Computed values

Crystal, System, Method, Remark, Result
a regular In-O bond near the interface of amorphous Al2O3 on amorphous InGaZn4O7, "2.0 Å into the amorphous InGaZn4O7 from interface 2, total charge 0, reaction: In-O + H2 → In-H + H-O", HSE06, one path at one site in one model; not checked against measurements, energy of the initial state relative to the neutral site alone and H2 in the gas 0.63 eV; energy of the transition state relative to the neutral site alone and H2 in the gas 1.29 eV; energy of the final state relative to the neutral site alone and H2 in the gas 0.65 eV
near-interface oxygen vacancy in a-Al2O3/a-InGaZnO4, "1.4 Å into the amorphous Al2O3 from interface 2, total charge 0, reaction: the O vacancy + H2 → 2 H on its cations", r2SCAN, one path at one site in one model; not checked against measurements, energy of the initial state relative to the neutral site alone and H2 in the gas 0.24 eV; energy of the transition state relative to the neutral site alone and H2 in the gas 1.53 eV; energy of the final state relative to the neutral site alone and H2 in the gas -0.43 eV
regular Al-O bond near the a-Al2O3/a-In3GaZn2O8 interface, "0.1 Å into the amorphous In3GaZn2O8 from interface 1, total charge 0, reaction: Al-O + H2 → Al-H + H-O", r2SCAN, one path at one site in one model; not checked against measurements, energy of the initial state relative to the neutral site alone and H2 in the gas 0.65 eV; energy of the transition state relative to the neutral site alone and H2 in the gas 2.85 eV; energy of the final state relative to the neutral site alone and H2 in the gas 1.88 eV
near-interface oxygen vacancy in a-SiO2/a-InGaZnO4, "0.8 Å into the amorphous InGaZnO4 from interface 1, total charge 0, reaction: among the atoms of the O vacancy + H2, a step that breaks Ga-H, In-O, In-O, In-Si and O-H and forms Ga-H, In-O, In-O and Si-H", r²SCAN+rVV10, one path at one site in one model; not checked against measurements, energy of the initial state relative to the neutral site alone and H2 in the gas -0.55 eV; energy of the final state relative to the neutral site alone and H2 in the gas -0.81 eV
near-interface oxygen vacancy in a-HfO2/a-InGaZn4O7, "0.2 Å into the amorphous HfO2 from interface 1, total charge 0, reaction: the O vacancy + H2 → 2 H on its cations", HSE06, one path at one site in one model; not checked against measurements, energy of the initial state relative to the neutral site alone and H2 in the gas 0.60 eV; energy of the final state relative to the neutral site alone and H2 in the gas -0.98 eV
"O-vacancy defect near the SiO2/Si(001) interface, structure 2", "1.4 Å into the Si from interface 1, total charge 0, reaction: Si-Si + H2 → Si-H + H-Si", HSE06, one path at one site in one model; may include a change elsewhere in the stack; the reactants have a lower arrangement; not checked against measurements, energy of the initial state relative to the neutral site alone and H2 in the gas 0.18 eV
regular Hf-O bond near the a-HfO2/a-In3GaZn2O8 interface, "1.7 Å into the amorphous HfO2 from interface 1, total charge 0, reaction: among the atoms of Hf-O + H2, a step that breaks Zn-O and H-H and forms In-H, Zn-O and O-H", r2SCAN, one path at one site in one model; not checked against measurements, energy of the initial state relative to the neutral site alone and H2 in the gas 0.23 eV; energy of the final state relative to the neutral site alone and H2 in the gas 0.12 eV